First-principles data

With r2SCAN+rVV10 with HSE06 band edges, we obtain for interstitial Cu in α-MoO3 [Pnma] (remark: a lower state may be missing; less sure for a partly filled d or f shell; may be too deep; the host's gap is unsure; only probably shallow) a (+/0) level relative to the valence band maximum of 3.15 eV and a (+/0) level's depth below the conduction band minimum of 0.10 eV.
With r²SCAN, we obtain for Si on Al's site next to Si on Al's site in theta-Al2O3 [C2/m] (in its lowest form at each charge) (remark: the pair may not be bound; its two charges lie on unlike sites or axes; not checked against measurements) a (2+/0) level relative to the valence band maximum of 4.44 eV, a dε(+2/0)/dP, referenced to the VBM of 5 meV/GPa and a linear pressure coefficient of E_CBM − ε(+2/0) of 40 meV/GPa.
With r2SCAN+rVV10, we obtain for an adatom of In on free-standing monolayer PdSe2 (pentagonal) (remark: such values missed their lab check) a (+/0) level relative to the valence band maximum of 0.80 eV, a (+/0) level's depth below the conduction band minimum of 0.81 eV, a position of the +1/0 defect transition level relative to E_vac of -4.81 eV, a (0/-) level relative to the valence band maximum of 1.39 eV, a (0/-) level's depth below the conduction band minimum of 0.22 eV and a position of the 0/-1 defect transition level relative to E_vac of -4.22 eV.
With DD-RSH-CAM, we obtain for an O interstitial in rhombohedral aluminum fluoride (remark: a lower state may be missing; a charge may not be stable; the host's gap may be too wide; this method missed its lab check) a (0/-) level relative to the valence band maximum of 9.52 eV and a (0/-) level's depth below the conduction band minimum of 6.01 eV.
With DD-r2SCAN, we obtain for a Mo–H defect pair (Mo_In–H_i) in bixbyite indium oxide [Ia-3] (6-fold O-coordinated In site, mean distance 2.19 Å, total magnetic moment 1 μB for q = +3 and 2 μB for q = +2) (remark: the pair isn't bound at some charges) a (3+/2+) level relative to the valence band maximum of 2.29 eV and a (3+/2+) level's depth below the conduction band minimum of 1.23 eV.
Calculations on a Ta–H defect pair (Ta_Hf–H_i) in m-hafnium oxide (total spin moment of 0 μB in the +2 charge state and 1 μB in the +1 charge state, with a metastable structure in the +1 charge state) with DD-r2SCAN (remark: one charge is never the lowest (negative U); the pair isn't bound at some charges) yield a (2+/+) level relative to the valence band maximum of 4.76 eV and a (2+/+) level's depth below the conduction band minimum of 1.82 eV.
With r²SCAN, we obtain for substitutional Na on the Al site in wurtzite aluminum nitride (spin-polarized, total moment 2 μB at charge state +2 and 3 μB at charge state +1) (remark: the spin is unsure; may be a broken-symmetry spin state; one charge would lose its carrier to a band; this method missed its lab check) a (2+/+) level relative to the valence band maximum of -0.48 eV and a (2+/+) level's depth below the conduction band minimum of 5.39 eV.
Calculations on an interstitial of H within the atomic layer of free-standing single-layer GaSe with HSE (remark: one charge is never the lowest in HSE06 (negative U); such values missed their lab check) yield a (+/0) level relative to the valence band maximum of 1.93 eV, a (+/0) level's depth below the conduction band minimum of 0.92 eV, a position of the +1/0 defect transition level relative to E_vac of -4.38 eV, a (0/-) level relative to the valence band maximum of 1.33 eV, a (0/-) level's depth below the conduction band minimum of 1.52 eV and a position of the 0/-1 defect transition level relative to E_vac of -4.98 eV.